Calculated properties

At the r²SCAN+rVV10 level, B0.49Si0.4P0.11O1.81 glass (remark: a learned potential made the glass) shows a harmonic vibrational heat capacity per unit mass at 100 K of 0.292 J/g·K, a harmonic vibrational heat capacity per unit mass at 150 K of 0.441 J/g·K, a harmonic vibrational heat capacity per unit mass at 200 K of 0.573 J/g·K, a harmonic vibrational heat capacity per unit mass at 250 K of 0.687 J/g·K, a harmonic vibrational heat capacity per unit mass at 300 K of 0.787 J/g·K and a harmonic vibrational heat capacity per unit mass at 400 K of 0.947 J/g·K. At the r2SCAN level, non-crystalline Fe0.75P0.18W0.07 (remark: a learned potential made the glass) shows a harmonic vibrational heat capacity per unit mass at 100 K of 0.216 J/g·K, a harmonic vibrational heat capacity per unit mass at 150 K of 0.295 J/g·K, a harmonic vibrational heat capacity per unit mass at 200 K of 0.337 J/g·K, a harmonic vibrational heat capacity per unit mass at 250 K of 0.361 J/g·K, a harmonic vibrational heat capacity per unit mass at 300 K of 0.376 J/g·K and a harmonic vibrational heat capacity per unit mass at 400 K of 0.391 J/g·K. At the r2SCAN level, amorphous Fe66B18Hf16 (remark: a learned potential made the glass) shows a harmonic vibrational heat capacity per unit mass at 100 K of 0.182 J/g·K, a harmonic vibrational heat capacity per unit mass at 150 K of 0.246 J/g·K, a harmonic vibrational heat capacity per unit mass at 200 K of 0.284 J/g·K, a harmonic vibrational heat capacity per unit mass at 250 K of 0.308 J/g·K, a harmonic vibrational heat capacity per unit mass at 300 K of 0.323 J/g·K and a harmonic vibrational heat capacity per unit mass at 400 K of 0.342 J/g·K. At the r²SCAN+rVV10 level, amorphous Si80Al20 oxynitride with 71% N (remark: a learned potential made the glass) shows a harmonic vibrational heat capacity per unit mass at 100 K of 0.178 J/g·K, a harmonic vibrational heat capacity per unit mass at 150 K of 0.334 J/g·K, a harmonic vibrational heat capacity per unit mass at 200 K of 0.477 J/g·K, a harmonic vibrational heat capacity per unit mass at 250 K of 0.602 J/g·K, a harmonic vibrational heat capacity per unit mass at 300 K of 0.707 J/g·K and a harmonic vibrational heat capacity per unit mass at 400 K of 0.864 J/g·K. According to r²SCAN+rVV10, silicon lanthanum aluminum oxynitride glass (Si0.6La0.24Al0.16O0.57N0.82) (remark: a learned potential made the glass) has a harmonic vibrational heat capacity per unit mass at 100 K of 0.175 J/g·K, a harmonic vibrational heat capacity per unit mass at 150 K of 0.278 J/g·K, a harmonic vibrational heat capacity per unit mass at 200 K of 0.367 J/g·K, a harmonic vibrational heat capacity per unit mass at 250 K of 0.442 J/g·K, a harmonic vibrational heat capacity per unit mass at 300 K of 0.503 J/g·K and a harmonic vibrational heat capacity per unit mass at 400 K of 0.592 J/g·K. At the r2SCAN level, non-crystalline Fe0.76B0.12Hf0.12 (remark: a learned potential made the glass) shows a harmonic vibrational heat capacity per unit mass at 500 K of 0.366 J/g·K and a harmonic vibrational heat capacity per unit mass at 600 K of 0.371 J/g·K. At the r²SCAN+rVV10 level, amorphous Hf51La37Ti12 oxide (remark: a learned potential made the glass) shows a harmonic vibrational heat capacity per unit mass at 500 K of 0.360 J/g·K and a harmonic vibrational heat capacity per unit mass at 600 K of 0.370 J/g·K. At the r²SCAN+rVV10 level, hafnium magnesium aluminum oxynitride glass (Hf0.74Mg0.19Al0.07O0.744N0.687) (remark: a learned potential made the glass) shows a harmonic vibrational heat capacity per unit mass at 100 K of 0.118 J/g·K, a harmonic vibrational heat capacity per unit mass at 150 K of 0.176 J/g·K, a harmonic vibrational heat capacity per unit mass at 200 K of 0.222 J/g·K, a harmonic vibrational heat capacity per unit mass at 250 K of 0.257 J/g·K, a harmonic vibrational heat capacity per unit mass at 300 K of 0.283 J/g·K and a harmonic vibrational heat capacity per unit mass at 400 K of 0.317 J/g·K. According to r²SCAN+rVV10, S0.61Sb0.21Te0.18 glass (remark: a learned potential made the glass) has a harmonic vibrational heat capacity per unit mass at 100 K of 0.233 J/g·K, a harmonic vibrational heat capacity per unit mass at 150 K of 0.284 J/g·K, a harmonic vibrational heat capacity per unit mass at 200 K of 0.313 J/g·K, a harmonic vibrational heat capacity per unit mass at 250 K of 0.329 J/g·K, a harmonic vibrational heat capacity per unit mass at 300 K of 0.339 J/g·K and a harmonic vibrational heat capacity per unit mass at 400 K of 0.350 J/g·K. According to r2SCAN, amorphous Ta-Cu-N (27 at.% Cu and 22 at.% N, balance Ta) (remark: a learned potential made the glass) has a harmonic vibrational heat capacity per unit mass at 100 K of 0.125 J/g·K, a harmonic vibrational heat capacity per unit mass at 150 K of 0.156 J/g·K, a harmonic vibrational heat capacity per unit mass at 200 K of 0.174 J/g·K, a harmonic vibrational heat capacity per unit mass at 250 K of 0.187 J/g·K, a harmonic vibrational heat capacity per unit mass at 300 K of 0.195 J/g·K and a harmonic vibrational heat capacity per unit mass at 400 K of 0.205 J/g·K. At the r2SCAN level, non-crystalline Fe0.85P0.1Co0.05 (remark: a learned potential made the glass; some cells are partly ordered) shows a harmonic vibrational heat capacity per unit mass at 500 K of 0.452 J/g·K and a harmonic vibrational heat capacity per unit mass at 600 K of 0.457 J/g·K. At the r²SCAN+rVV10 level, Si-N glass (24 at.% N, balance Si, 2.615 g/cc) (remark: a learned potential made the glass) shows a harmonic vibrational heat capacity per unit mass at 100 K of 0.248 J/g·K, a harmonic vibrational heat capacity per unit mass at 150 K of 0.410 J/g·K, a harmonic vibrational heat capacity per unit mass at 200 K of 0.540 J/g·K, a harmonic vibrational heat capacity per unit mass at 250 K of 0.639 J/g·K, a harmonic vibrational heat capacity per unit mass at 300 K of 0.713 J/g·K and a harmonic vibrational heat capacity per unit mass at 400 K of 0.812 J/g·K.